Calculated properties

According to PBEsol, KTlAu2Te2 (space group P-3m1) has a density of states within about 0.4 eV of the Fermi energy of 0.064 states/eV per atom. At the PBEsol level, a (111)-oriented film of YbTl3 (around 8 Å in thickness) (remark: doubtful) shows a density of states within about 0.2 eV of the Fermi energy of 0.700 states/eV per atom. According to r2SCAN+D3(BJ)+SOC, MgZrSe2 (space group P63/mmc) has an average electron effective mass of 0.59 m0. At the LDA level, a Si substitutional on C (site 2 of 2) in LiC2O2 (space group C2/m) (1-in-20 replacement) (remark: doubtful: it includes the strain energy of another functional's geometry) shows a substitutional energy of -0.35 eV. At the GW (G₀W₀@r2SCAN) level, HfSn2GeO8 (space group P-4m2) shows a calculated max. energy gap near E_F of 3.734 eV and a calculated HOMO-LUMO energy gap ΔE_HL of 3.734 eV. According to PBEsol, a Sn substitutional on Si in Mg2SiO4 (space group Cmc21) (1-in-6 replacement) has a substitutional energy of 3.73 eV. At the r2SCAN+D3(BJ)-ATM level, the neutral Cu interstitial in Bi3SbS3Te3 (space group Cm) (cell size N_atoms = 30) shows a calculated HOMO-LUMO energy gap ΔE_HL of 0.000 eV. According to DD-r2SCANH, BaGa2B2O7 (space group Cmcm) has a calculated max. energy gap near E_F of 7.897 eV and a calculated HOMO-LUMO energy gap ΔE_HL of 7.897 eV. According to r2SCAN+D3(BJ)+SOC, a 2D form of In2Ga4Te5Se (space group Cm) (2 monolayers) (remark: doubtful) has an IP of 5.06 eV. According to r2SCAN, the (1 0 1) Ca3W2N6 surface (space group I4/mmm) (film 11.4 angstroms in thickness) has a CBM depth below vacuum of 3.25 eV. According to HISS, a Mn substitutional on Ni in Zr2NiAl8 (space group P4/mmm) (1-in-4 replacement) has a density of states within about 0.4 eV of the Fermi energy of 0.288 states/eV per atom. At the r2SCAN+rVV10 level, a neutral Cd vacancy (site 1 of 3) in Cd3ZnS4 (space group R3m) (32-atom cell) (remark: doubtful: the moment doesn't fit the electron count, so bands are partly filled on this k-mesh) shows a calculated max. energy gap near E_F of 1.527 eV and a calculated HOMO-LUMO energy gap ΔE_HL of 0.000 eV. At the mBEEF level, a Co substitutional on Sc in rock-salt ScS (space group Fm-3m) (1-in-16 replacement) (remark: doubtful: it includes the strain energy of another functional's geometry) shows a substitutional energy of 2.08 eV. At the r2SCAN level, Y5ScSb6 (space group C2/m) shows a lattice parameter along the a axis of 7.541 Å, a b-axis lattice constant of 13.06 Å and a unit-cell edge length c of 7.547 Å. According to SevenNet-l3i5 (machine-learned potential), Ir2Pd2Co3NiSi4 (space group Fmm2) has a volume of 12.6 A^3/atom. According to TM, a sheet of Hf3TiS3Se5 (space group Pm) (2 layers) has a calculated band gap of 0.36 eV. At the HSE06 level, a Ge substitutional on Al (site 1 of 4) in Ga4Al4N7P (space group Pm) (1-in-8 replacement) shows a calculated HOMO-LUMO energy gap ΔE_HL of 0.000 eV. At the HISS level, a neutral In vacancy in NiAuIn4 (space group P4/mmm) (cell size N_atoms = 24) shows a density of states within about 0.4 eV of the Fermi energy of 0.315 states/eV per atom. According to PBEsol, the (1 0 0) Ca2Cu2Ga surface (space group C2/c) (film 13.7 angstroms in thickness) has a vacuum work function of 2.64 eV. According to r2SCAN, a N substitutional on O (next to 1 Al and 1 Mo) in Sr3Al2MoO9 (space group P-3m1) (N doping level: 11.1%) has a lattice parameter along the a axis of 5.448 Å, a unit-cell edge length c of 6.692 Å, an average distance from the impurity site to the 2 nearest atoms of 1.899 Å and a volume change per atom of 1.385 %. According to r2SCAN, Zr6Bi2As (space group P31m) has a density of states within about 0.4 eV of the Fermi energy of 0.771 states/eV per atom. According to HSE06, a neutral Mo-on-La antisite in La2MoO6 (space group P21/c) (36-atom supercell, referenced to the pure elements) has a ΔE_f of 6.45 eV. According to PBEsol, the (11-20) La2GaTe surface (space group R-3m) (film 10.8 angstroms in thickness) has a calculated band gap of 0.00 eV. According to r2SCAN+D3(BJ), a 2D form of NbMo3S8 (space group Cm) (1-layer) has a mean nearest-neighbour (NN) spacing of 2.407 Å, a vertical height h between the lowest and highest atoms of 3.118 Å, a lattice parameter along the a axis of 3.227 Å and a b-axis lattice constant of 11.18 Å. According to HSE06, the (0 1 0) Y5S6 surface (space group C2/m) (film 17.3 angstroms in thickness) (remark: doubtful: it includes the strain energy of another functional's geometry) has a surface energy of 1.45 J m⁻². According to DD-r2SCANH, Si substituting for Al (next to 1 As and 3 P) in In2Al2P3As (space group P3m1) (1 in 8) has a calculated HOMO-LUMO energy gap ΔE_HL of 0.000 eV. At the r2SCAN level, the (1 0 0) LaCuIn2 surface (space group Cmcm) (film 9.0 angstroms in thickness) shows a vacuum work function of 3.54 eV. At the SOGGA level, a (001)-oriented film of TiZnBi (approximately 14 Å in thickness, {001}-oriented in the parent tetragonal frame, arsenic in place of the outermost bismuth) shows a vacuum work function of 3.96 eV. According to GAM, the (0 0 1) IrCo2 surface (space group C2/m) (film 17.5 angstroms in thickness) has a net magnetic moment μ of 1.52 μ_B/atom. At the HSE06 level, the (1 0 1) Ag4Sn surface (space group I4/m) (film 3.5 angstroms in thickness) (remark: doubtful: it includes the strain energy of another functional's geometry) shows a surface energy of 0.82 J m⁻². At the r2SCAN+rVV10 level, Au substituting for Pd in Pd3In7 (space group Im-3m) (1 in 12) (remark: doubtful) shows a density of states within about 0.4 eV of the Fermi energy of 0.202 states/eV per atom. According to HSE06, the (1 0 0) Rb2MgCl2I2 surface (space group I4/mmm) (film 7.6 angstroms in thickness) has an IP of 5.85 eV.